First-principles data

According to vdW-DF-cx, CrAl4 (I4/m) (without spin polarization) (remark: doubtful: it includes the strain energy of another functional's geometry) has an E − E(FM start) of 18.27 meV per Cr atom.